DFT-r2SCAN predicts that LaLuV2O8 (I-4m2) has a m_e* of 1.23 mₑ. DFT (LDA) predicts that Mg2CdZnTe4 (Amm2) has a m_e* of 0.12 mₑ. r2SCAN+D3(BJ) predicts that Li2SnI6 (R-3, No. 148) has a m_e* of 1.23 mₑ. PBEsol+U predicts that AgMg2GaO4 (I-42m, No. 121) has a m_e* of 0.27 mₑ. vdW-DF3-opt1 gives Na2NbO3F (I4mm, No. 107) (remark: doubtful) a m_e* of 0.43 mₑ. DFT-r2SCAN predicts that BaTiN2 (I-42d, No. 122) has a m_e* of 1.55 mₑ. DFT-r2SCAN gives AgCuF6 (P312) a m_e* of 1.62 mₑ. TM predicts that Na2HgBr2I2 (P1, No. 1) has a m_e* of 0.50 mₑ. r2SCAN+D4 predicts that AgZnAlS3 (Cm) has a m_e* of 0.22 mₑ. r2SCAN+D3(BJ) predicts that CsBrF2 (P63/mmc, No. 194) has a m_e* of 1.27 mₑ. DFT-PBEsol predicts that Ba2CdF6 (P-3m1, No. 164) has a m_e* of 0.52 mₑ. optB88-vdW predicts that TiSn2S3Se3 (P3m1, No. 156) (remark: doubtful: the gap is so narrow that the bands may be inverted) has a m_e* of 0.54 mₑ. HSE06+D3(BJ) predicts that Hf2Sn2Te3S5 (P1, No. 1) (remark: doubtful: the gap is so narrow that the bands may be inverted) has a m_e* of 0.30 mₑ. DFT-r2SCAN predicts that ZrGe2O6 (Cm, No. 8) (remark: doubtful) has a m_e* of 0.88 mₑ. vdW-DF-C09 predicts that Cd2Zn3Se4Te (Imm2, No. 44) has a m_e* of 0.07 mₑ. DFT-r2SCAN gives RbAg3Te2 (P-3m1, No. 164) a m_e* of 0.61 mₑ.